Simulation summary

a-GeS$_2$, one CO2 molecule, at the limiting aperture of a single model cell, centered 1.87 Å from the closest atom of the undeformed glass, with a nearest contact of 2.87 Å from diffusant O to network S | rev-vdW-DF2 on r²SCAN+rVV10 geometries (remark: not checked against measurements; a learned potential made the glass; a structure isn't fully relaxed) | barrier to diffusion (highest point of the easiest path through the glass, relative to the lowest site): 0.75 eV